Computed values

r²SCAN gives LuMgScHfO6 (P21) a volume of 11.5 Å³ per atom.

r²SCAN+rVV10 predicts that Li2BiSbSe4 (R-3m) has a volume of 23.4 Å³ per atom.

ensemble Monte Carlo (on r²SCAN's valleys corrected by HSE06, with an input set by hand) predicts that ordered Mg0.5Zn0.5S (P-4m2) (bands: hse06, direction: fastest, kelvin: 300, field: 100, length: 50, alpha: 0.42) (remark: with an input chosen by hand) has a mean velocity of electrons over their first 50 nm at 100 kV/cm of 1.59 10⁷ cm/s and an electron mobility along the field by Monte Carlo of 330 cm²/(V s).

isotropic Eliashberg theory in r²SCAN gives ZrTiNb3In (P4mm) a superconducting temperature by isotropic Eliashberg theory of 10.7 K.

r²SCAN gives tungstic oxide (WO3) (P63) a bulk modulus of 51 GPa. Experiment gives WO3 (P21/c) a bulk modulus of 27 GPa.

r²SCAN+rVV10 predicts that CaY3Te3I2 (P3m1) has a ratio of the second-greatest to the greatest of the three principal plasma energies of 1, a share of sunlight that a flat surface absorbs of 59 %, a transmittance of daylight through a film 200 nm thick of 3 %, a plasmonic quality −ε1/ε2 at 555 nm of 0.27, a reflectance at 555 nm of 24 % and a contrast of the reflectance between polarisations at 555 nm of 46 points.

r²SCAN predicts that PbMnVO5 (Pbam) has a formation energy of -2.11 eV per atom.

r²SCAN+rVV10 gives caesium bismuthide (Cs3Bi) (Fm-3m) a density of 5.15 g/cm³, an energy above competing phases of -107 meV/atom and a cohesive energy of 1.76 eV/atom. Experimentally, Cs3Bi (Fm-3m) has a density of 4.92 g/cm³ (β).

r²SCAN predicts that Cu3TeSe2 (Imm2) has a formation energy of -0.14 eV per atom.

HSE gives pyrochlore lutetium stannate (carriers: holes) a least vertical distance from the holes' band to the next, near its edge, in HSE06 of 0.02 eV.

vdW-DF-cx predicts that In2Sn2Te3 (R-3m) has a density of 6.47 g/cm³, an energy above competing phases of 7 meV/atom and a states at Fermi level of 0.07 per eV per atom.

r²SCAN+rVV10 gives MoO3 (Amm2) a density of 4.23 g/cm³, an energy above competing phases of 30 meV/atom and a cohesive energy of 5.70 eV/atom. In the lab, MoO3 (molybdite, Pnma) shows a density of 4.72 g/cm³ (calculated from X-ray cell). In the lab, MoO3 (rhombic, Pnma) shows a cohesive energy of 5.5367 eV per atom (0 K).

r²SCAN predicts that NaTl2BiF6 (P21/c) has a volume of 17.9 Å³ per atom.

r²SCAN+DMFT at 600 K with a fixed double counting, paramagnetic, with an assumed rate for phonons predicts that L12 FePt3 (double counting: fixed, bands: r2scan, kelvin: 600) (remark: with mostly assumed scattering) has a resistivity at 600 K by DMFT of 44 μΩ cm and a Seebeck coefficient at 600 K by DMFT of 14 μV/K.

strained cells' stresses (r²SCAN) gives Ag2CdSiTe4 (I-4) (temperature: 600, bands: hse06, carriers: holes, doping: 19) a longitudinal modulus, as AMSET was given it of 63 GPa.

r²SCAN+rVV10 predicts that indium(III) antimonide (InSb) (Pbam) has a shear modulus of 18 GPa and a Young's modulus of 45 GPa. When InSb (F-43m) is measured, the shear modulus is 23 GPa (isotropic average). When InSb (zincblende, F-43m) is measured, the Young's modulus is 61.9 GPa (isotropic polycrystal average).

r²SCAN+rVV10 gives Ti2O3(TeO3) (P21/c) a density of 4.90 g/cm³, an energy above competing phases of 66 meV/atom and a cohesive energy of 5.84 eV/atom.

r²SCAN gives a (11-20)-oriented surface of rubidium tantalate (RbTaO3) (R3m) a surface energy of 0.95 J/m².

MPB, on r²SCAN with the gap of HSE06 predicts that TaNS (R-3m) has a least pitch of two waveguides at 1550 nm of 1094 nm.

r²SCAN gives stannite copper cadmium germanium selenide (I-42m) a density of 5.65 g/cm³, an energy above competing phases of 3 meV/atom and a cohesive energy of 3.27 eV/atom. Experiment gives it a density of 5.45 g/cm³ (α, stannite type).

Boltzmann equation in r²SCAN gives Sc2WO6 (P42/mnm) a share of the lattice thermal conductivity that is tunnelling between modes at 300 K by the Boltzmann equation in r2SCAN of 6.16 %, a ratio of the best direction's lattice thermal conductivity to the worst's at 300 K by the Boltzmann equation in r2SCAN of 1.09, a lattice thermal conductivity in its worst direction at 300 K by the Boltzmann equation in r2SCAN of 9.58 W/(m K), a mean width of the phonons, as a share of their frequency, in r2SCAN at 300 K of 2.3 % and a mean lattice thermal conductivity at 300 K by the Boltzmann equation in r2SCAN of 10.15 W/(m K).

r²SCAN+rVV10 gives Cd4BeTe5 (I-4m2) a formation energy of -0.47 eV per atom.

HSE gives Zn2GaO2N (P63mc) a computed least direct gap of 2.46 eV, a computed band gap with spin-orbit coupling of 2.45 eV, a density of 5.82 g/cm³ and an energy above competing phases of 4 meV/atom.

r²SCAN predicts that a (032)-oriented surface of β-lithium beryllium silicate (remark: may be polar) has a surface energy of 1.04 J/m².

r²SCAN predicts that Ba2AuP (Fm-3m) has a formation energy of -1.06 eV per atom.

r²SCAN predicts that SrGe2O5 (P-1) has a bulk modulus of 122 GPa.

a thermal average over PBEsol's bands (fitted to HSE06's) gives neodymia (Nd2O3) (P-3m1) (carriers: electrons) an electrons' conductivity mass on HSE06's bands of 0.807 mₑ.

r²SCAN predicts that a (11-20)-oriented surface of Mg7Cd3Se2S8 (P3m1) has a surface energy of 0.52 J/m².

r²SCAN gives Ba2Be2TiO6 (R-3m) a density of 5.27 g/cm³ and a cohesive energy of 6.14 eV/atom.

r²SCAN+rVV10 predicts that CdZnAsI (Pna21) has a formation energy of -0.36 eV per atom.

r²SCAN+U gives Pb2MnUO6 (R3) a computed band gap with spin-orbit coupling of 0.82 eV.

r²SCAN+rVV10 predicts that GeSbSe (P-3m1) has a density of 5.44 g/cm³, an energy above competing phases of 63 meV/atom, a cohesive energy of 3.27 eV/atom and a states at Fermi level of 0.03 per eV per atom.